Computed values

Calculations on a N_O-Al_Zn pair in zincite (ZnO) (charge state 0, Cs symmetry) with HSE06 at r2SCAN's lattice yield an Al-N bond distance at the defect site of 1.805 Å.
With r2SCAN+rVV10, we obtain for an Al atom (bonded to 3 N of the surface) of reacted AlMe3 (split into Al (on N) and 3 × CH3 (on Si)) on clean β-Si3N4(0001) surface (adsorbate coverage of 0.67 per nm²) (remark: the surface is metastable, as it has a lower form; other products may be lower) a r(Al_ads–N_surf) of 1.87 Å and a height relative to the topmost heavy atom of the surface before adsorption of -0.4 Å.